DFT results

Q: What does r2SCAN meta-GGA give for Pd5Bi2 [C2/m] (r2SCAN structure, axes b < c < a)?
A: The average carrier speed at the Fermi level is 5.57 ×10⁵ m/s.

Task: estimate the r2SCAN+SOC result for CaAu<sub>5</sub> [F-43m, #216] (at the r2SCAN equilibrium geometry).
Answer: average carrier speed at the Fermi level 7.70 ×10⁵ m/s

Q: What does r2SCAN+SOC give for TiAs2 [Pnnm] (r2SCAN structure, axes c < a < b)?
A: The average carrier speed at the Fermi level is 3.55 ×10⁵ m/s.

Task: estimate the DFT (PBEsol) result for YPd [Cmcm] (r2SCAN structure, axes a < c < b).
Answer: average carrier speed at the Fermi level 5.49 ×10⁵ m/s

Task: estimate the r2SCAN meta-GGA result for LaPtAl [Pnma] (r2SCAN structure, axes b < a < c).
Answer: average carrier speed at the Fermi level 4.16 ×10⁵ m/s

Q: What does HSE06 hybrid DFT give for CaHg<sub>3</sub> [P6<sub>3</sub>/mmc, #194] (at the r2SCAN equilibrium geometry)?
A: The average carrier speed at the Fermi level is 10.4 ×10⁵ m/s.

Q: What does r2SCAN meta-GGA give for Na3Cu4S4 [Pbam] (r2SCAN structure, axes c < a < b)?
A: The average carrier speed at the Fermi level is 3.52 ×10⁵ m/s.

Task: estimate the r2SCAN+SOC result for Ni<sub>13</sub>Ga<sub>9</sub> [C2/m, #12] (crystal structure from r²SCAN, cell edges b, c, a in order of increasing length).
Answer: average carrier speed at the Fermi level 3.30 ×10⁵ m/s

Task: estimate the r2SCAN meta-GGA result for Pt<sub>5</sub>HgP [P4/mmm, #123] (at the r2SCAN equilibrium geometry).
Answer: average carrier speed at the Fermi level 6.15 ×10⁵ m/s

Q: What does r2SCAN+SOC give for Hf<sub>5</sub>Si<sub>3</sub> [P6<sub>3</sub>/mcm, #193] (at the r2SCAN equilibrium geometry)?
A: The average carrier speed at the Fermi level is 4.10 ×10⁵ m/s.

Task: estimate the DFT (PBEsol) result for Zr<sub>5</sub>Sn<sub>3</sub>S [P6<sub>3</sub>/mcm, #193] (at the r2SCAN equilibrium geometry).
Answer: average carrier speed at the Fermi level 3.65 ×10⁵ m/s

Task: estimate the HSE06 hybrid DFT result for LuPtGe [Pnma] (r2SCAN structure, axes b < a < c).
Answer: average carrier speed at the Fermi level 7.45 ×10⁵ m/s